Computed values

DFT (LDA) predicts that L12 Pt3In has a density of states within about 0.4 eV of the Fermi energy of 0.720 states/eV per atom.
r²SCAN+rVV10 predicts that Ru substituting for Co in CoSn2 (space group I4/mcm) (1 in 8) has a density of states within about 0.4 eV of the Fermi energy of 0.504 states/eV per atom.
MS-B86bl gives a tungsten dopant on a zirconium site in ZrRuRhGa (space group F-43m) (1 out of 8) a density of states within about 0.4 eV of the Fermi energy of 0.429 states/eV per atom.
HISS predicts that CuHfP2 (space group P4/nmm) has a density of states within about 0.4 eV of the Fermi energy of 0.210 states/eV per atom.
DFT-r2SCAN gives a neutral lanthanum-on-calcium antisite in CaLaRh2 (space group P4/mmm) (32-atom host supercell) a density of states within about 0.4 eV of the Fermi energy of 0.428 states/eV per atom.
optB88-vdW gives a neutral selenium vacancy (site 1 of 4) in NbWMo2Se8 (space group Imm2) (24-atom host supercell) (remark: doubtful: the cells may differ in a second way, such as a distortion that only some of them made, so their differences needn't come from the stated change) a density of states within about 0.4 eV of the Fermi energy of 0.167 states/eV per atom.
DFT-r2SCAN predicts that a neutral Ca vacancy (20-fold site) in Ca3Cu7Ga2 (space group C2/m) (36-atom cell) has a density of states within about 0.4 eV of the Fermi energy of 0.435 states/eV per atom.
r²SCAN+rVV10 gives Y5Ge3 (space group P6_3/mcm) a density of states within about 0.4 eV of the Fermi energy of 0.521 states/eV per atom.
DFT-HSE06 gives a neutral Zr vacancy (next to 4 N and 2 O) in Zr5N5O2 (space group C2/m) (36-atom cell) (remark: doubtful: the average over energy may be far from the value at the Fermi level itself, and can even change the other way) a density of states within about 0.4 eV of the Fermi energy of 0.117 states/eV per atom.
DFT-PBEsol predicts that a lead dopant on an arsenic site in BaScAs (space group P4/nmm) (1 out of 8) has a density of states within about 0.4 eV of the Fermi energy of 1.107 states/eV per atom.
HSEsol gives W3ReSe7Te (space group Pm) a density of states within about 0.4 eV of the Fermi energy of 0.174 states/eV per atom.
r²SCAN+SOC gives Nb7Mo (space group P4/mmm) a density of states within about 0.4 eV of the Fermi energy of 1.232 states/eV per atom.
r²SCAN+rVV10 predicts that AgCu5 (space group Cmmm) has a density of states within about 0.4 eV of the Fermi energy of 0.282 states/eV per atom.
optB88-vdW predicts that Zn substituting for Pd (13-fold site) in Pd3Au2Al (space group Cmmm) (16.7% Zn) has a density of states within about 0.4 eV of the Fermi energy of 0.297 states/eV per atom.
DFT-HSE06 predicts that an indium dopant on a tungsten site in TiW2NbSe8 (space group P-6m2) (x_In = 25%) has a density of states within about 0.4 eV of the Fermi energy of 0.283 states/eV per atom.
DFT-HSE06 predicts that a neutral vanadium vacancy in V2MoB6 (space group P6/mmm) (54-atom host supercell) has a density of states within about 0.4 eV of the Fermi energy of 0.288 states/eV per atom.